Computed values

r²SCAN+U+rVV10 run on MnC2O4·3H2O [Pcca] finished: electron effective mass = 22.00 electron masses
DFT (r2SCAN) run on CuRbC2 [P42/mmc] finished: electron effective mass = 0.45 electron masses
r²SCAN+rVV10 run on C22H20N4O6 [P-1] finished: electron effective mass = 3.30 electron masses
DFT (r2SCAN) run on YAgSe2 [P212121] finished: electron effective mass = 0.98 electron masses
r²SCAN+rVV10 run on C14H8Cl2N4 [P21/c] finished: electron effective mass = 14.00 electron masses
DFT (r2SCAN) run on β-PbF2 finished: electron effective mass = 0.75 electron masses
DFT (r2SCAN) run on Nb2K4O7 [C2/m] finished: electron effective mass = 0.65 electron masses
r²SCAN+rVV10 run on Y2SmTl3Se6 [C2/m] finished: electron effective mass = 0.77 electron masses